Simulation summary

- gas-phase reaction MgCp(OtBu) → MgCp + OtBu: a collision-limit estimate on CCSD(T)//PBE0-D3(BJ) (remark: not checked against measurements) log10 of an upper bound on the high-pressure rate constant in s⁻¹ at 200 °C -26.5, log10 of an upper bound on the high-pressure rate constant in s⁻¹ at 300 °C -18.5, log10 of an upper bound on the high-pressure rate constant in s⁻¹ at 400 °C -12.9
- gas-phase reaction IrCl(cod) → Ir(cod) + Cl, cod: 1,5-cyclooctadiene: a collision-limit estimate on CCSD(T)//PBE0-D3(BJ) (remark: not checked against measurements) log10 of an upper bound on the high-pressure rate constant in s⁻¹ at 200 °C -32.6, log10 of an upper bound on the high-pressure rate constant in s⁻¹ at 300 °C -23.9, log10 of an upper bound on the high-pressure rate constant in s⁻¹ at 400 °C -17.8
- the gas-phase reaction V(NtBu)I3 → V(NtBu)I2 + I: a collision-limit estimate on ωB97M-V//PBE0-D3(BJ) (remark: not checked against measurements; unsure, as CCSD(T) disagrees) log10 of an upper bound on the high-pressure rate constant in s⁻¹ at 200 °C -0.7, log10 of an upper bound on the high-pressure rate constant in s⁻¹ at 300 °C 2.6, log10 of an upper bound on the high-pressure rate constant in s⁻¹ at 400 °C 4.9
- gas-phase reaction GeMe3(OH) → GeMe2(OH) + Me: a collision-limit estimate on CCSD(T)//PBE0-D3(BJ) (remark: not checked against measurements) log10 of an upper bound on the high-pressure rate constant in s⁻¹ at 200 °C -18.8, log10 of an upper bound on the high-pressure rate constant in s⁻¹ at 300 °C -12.3, log10 of an upper bound on the high-pressure rate constant in s⁻¹ at 400 °C -7.7
- gas-phase reaction [ZnH(SMe)]2 → 2 ZnH(SMe): a collision-limit estimate on CCSD(T)//PBE0-D3(BJ) (remark: not checked against measurements) log10 of an upper bound on the high-pressure rate constant in s⁻¹ at 200 °C 5.3, log10 of an upper bound on the high-pressure rate constant in s⁻¹ at 300 °C 7.6, log10 of an upper bound on the high-pressure rate constant in s⁻¹ at 400 °C 9.3
- the gas-phase reaction TiMeCl3 → TiMeCl2 + Cl: a collision-limit estimate on ωB97M-V//PBE0-D3(BJ) (remark: not checked against measurements) log10 of an upper bound on the high-pressure rate constant in s⁻¹ at 200 °C -25.7, log10 of an upper bound on the high-pressure rate constant in s⁻¹ at 300 °C -18.2, log10 of an upper bound on the high-pressure rate constant in s⁻¹ at 400 °C -13.0
- gas-phase reaction SnMe3(OEt) → SnMe3 + OEt: a collision-limit estimate on r²SCAN-D4//PBE0-D3(BJ) (remark: not checked against measurements) log10 of an upper bound on the high-pressure rate constant in s⁻¹ at 200 °C -15.7, log10 of an upper bound on the high-pressure rate constant in s⁻¹ at 300 °C -9.5, log10 of an upper bound on the high-pressure rate constant in s⁻¹ at 400 °C -5.2
- gas-phase reaction PMe2(CF3) → PMe2 + CF3: a collision-limit estimate on PBE0-D3(BJ) (remark: not checked against measurements) log10 of an upper bound on the high-pressure rate constant in s⁻¹ at 200 °C -13.6, log10 of an upper bound on the high-pressure rate constant in s⁻¹ at 300 °C -7.9, log10 of an upper bound on the high-pressure rate constant in s⁻¹ at 400 °C -3.9
- gas-phase reaction Ti(MeCp)(OtBu)3 → Ti(MeCp)(OtBu)2 + OtBu: a collision-limit estimate on ωB97M-V//PBE0-D3(BJ) (remark: not checked against measurements) log10 of an upper bound on the high-pressure rate constant in s⁻¹ at 200 °C -17.3, log10 of an upper bound on the high-pressure rate constant in s⁻¹ at 300 °C -10.5, log10 of an upper bound on the high-pressure rate constant in s⁻¹ at 400 °C -5.8
- gas-phase reaction SnMe3(OEt) → SnMe2(OEt) + Me: a collision-limit estimate on ωB97M-V//PBE0-D3(BJ) (remark: not checked against measurements) log10 of an upper bound on the high-pressure rate constant in s⁻¹ at 200 °C -13.5, log10 of an upper bound on the high-pressure rate constant in s⁻¹ at 300 °C -7.9, log10 of an upper bound on the high-pressure rate constant in s⁻¹ at 400 °C -4.0
- the gas-phase reaction AlF3(NH3) → AlF3 + NH3: a collision-limit estimate on r²SCAN-D4//PBE0-D3(BJ) (remark: not checked against measurements) log10 of an upper bound on the high-pressure rate constant in s⁻¹ at 200 °C -1.5, log10 of an upper bound on the high-pressure rate constant in s⁻¹ at 300 °C 1.7, log10 of an upper bound on the high-pressure rate constant in s⁻¹ at 400 °C 4.0
- the gas-phase reaction Ti(CH2SiMe3)Cl3 → TiCl3 + CH2SiMe3: a collision-limit estimate on PBE0-D3(BJ) (remark: not checked against measurements) log10 of an upper bound on the high-pressure rate constant in s⁻¹ at 200 °C -5.2, log10 of an upper bound on the high-pressure rate constant in s⁻¹ at 300 °C -0.8, log10 of an upper bound on the high-pressure rate constant in s⁻¹ at 400 °C 2.3
- gas-phase reaction GaCl2(NHMe) → GaCl2 + NHMe: a collision-limit estimate on CCSD(T)//PBE0-D3(BJ) (remark: not checked against measurements) log10 of an upper bound on the high-pressure rate constant in s⁻¹ at 200 °C -19.0, log10 of an upper bound on the high-pressure rate constant in s⁻¹ at 300 °C -12.4, log10 of an upper bound on the high-pressure rate constant in s⁻¹ at 400 °C -7.7
- gas-phase reaction AlF3(PMe3) → AlF3 + PMe3: a collision-limit estimate on CCSD(T)//PBE0-D3(BJ) (remark: not checked against measurements) log10 of an upper bound on the high-pressure rate constant in s⁻¹ at 200 °C 2.3, log10 of an upper bound on the high-pressure rate constant in s⁻¹ at 300 °C 5.0, log10 of an upper bound on the high-pressure rate constant in s⁻¹ at 400 °C 6.9
- gas-phase reaction BMe2(NH2) → BMe(NH2) + Me: a collision-limit estimate on ωB97M(2)//PBE0-D3(BJ) (remark: not checked against measurements) log10 of an upper bound on the high-pressure rate constant in s⁻¹ at 200 °C -29.7, log10 of an upper bound on the high-pressure rate constant in s⁻¹ at 300 °C -21.2, log10 of an upper bound on the high-pressure rate constant in s⁻¹ at 400 °C -15.3